monoclinic hafnium oxide [No. 14], strontium incorporated on the hafnium sublattice adjacent to tungsten incorporated on the hafnium sublattice, lowest-energy configuration for each charge state | HSE (remark: the supercell may bias an open shell's anisotropy; not checked against measurements) | defect level E(-1/-2) − E_v, hydrostatic strain with ΔV/V₀ = -1.5%: 4.087 eV | defect level E(-1/-2) − E_v, hydrostatic strain with ΔV/V₀ = +1.5%: 3.935 eV | CTL (-1/-2) referenced to the valence band edge, +2% in-plane biaxial strain on (001): 3.910 eV | CTL (-1/-2) referenced to the valence band edge at -1% strain, uniaxial loading along [100]: 4.049 eV | CTL (-1/-2) referenced to the valence band edge at +1% strain, uniaxial loading along [100]: 3.949 eV
diamond cubic Si [Fd-3m], Pt on Si's site next to Te on Si's site, in its lowest form at each charge | HSE (remark: the spin is unsure) | defect level E(+1/0) − E_v, hydrostatic strain with ΔV/V₀ = -1.5%: 0.623 eV | defect level E(+1/0) − E_v, hydrostatic strain with ΔV/V₀ = +1.5%: 0.630 eV | (+1/0) transition level above the valence band maximum under -2% biaxial (001) in-plane strain, for the lowest-energy orientation: 0.490 eV | (+1/0) transition level above the valence band maximum under +2% biaxial (001) in-plane strain, for the lowest-energy orientation: 0.386 eV | thermodynamic transition level (+1/0) relative to the valence band maximum, uniaxial stress along [110] giving -1% strain, energetically preferred orientation: 0.529 eV | thermodynamic transition level (+1/0) relative to the valence band maximum, uniaxial stress along [110] giving +1% strain, energetically preferred orientation: 0.570 eV
4H-silicon carbide, titanium incorporated on the silicon sublattice adjacent to a nitrogen interstitial defect, lowest-energy configuration for each charge state | HSE (remark: not checked against measurements) | defect level E(0/-1) − E_v, hydrostatic strain with ΔV/V₀ = -1.5%: 1.469 eV | defect level E(0/-1) − E_v, hydrostatic strain with ΔV/V₀ = +1.5%: 1.387 eV | CTL (0/-1) referenced to the valence band edge, +2% in-plane biaxial strain on (001): 1.823 eV | thermodynamic transition level (0/-1) relative to the valence band maximum, uniaxial stress along [100] giving -1% strain, energetically preferred orientation: 1.318 eV | thermodynamic transition level (0/-1) relative to the valence band maximum, uniaxial stress along [100] giving +1% strain, energetically preferred orientation: 1.521 eV
zinc-blende GaAs [F-43m], Rh on Ga's site, in its lowest form at each charge | HSE (remark: the spin is unsure) | defect level E(+1/0) − E_v, hydrostatic strain with ΔV/V₀ = -1.5%: 0.356 eV | defect level E(+1/0) − E_v, hydrostatic strain with ΔV/V₀ = +1.5%: 0.355 eV | (+1/0) transition level above the valence band maximum under -2% biaxial (001) in-plane strain, for the lowest-energy orientation: 0.323 eV | (+1/0) transition level above the valence band maximum under +2% biaxial (001) in-plane strain, for the lowest-energy orientation: 0.158 eV | thermodynamic transition level (+1/0) relative to the valence band maximum, uniaxial stress along [110] giving -1% strain, energetically preferred orientation: 0.278 eV | thermodynamic transition level (+1/0) relative to the valence band maximum, uniaxial stress along [110] giving +1% strain, energetically preferred orientation: 0.340 eV